Calculated properties

Calculations on TcO2·2H2O (C2/m) with r2SCAN+rVV10 yield a computed band gap of 1.8 eV.

With r2SCAN meta-GGA, we obtain for LuCo3Be2 (P6/mmm) a computed band gap of 0.0 eV.